Computed values

formula & symmetry & method & result \\
\hline
IrBaF$_{6}$ & R$\bar{3}$, #148 & DFT-r2SCAN & other spins edge below the valence band top 0.26 eV; other spins edge above the conduction band bottom 2.55 eV \\
SnAl$_{2}$Na$_{2}$S$_{6}$ & C2/m, #12 & DFT-r2SCAN & nearest neighbours (Al–S) 2.42 Å; nearest neighbours (Sn–S) 2.53 Å; nearest neighbours (Na–S) 2.85 Å \\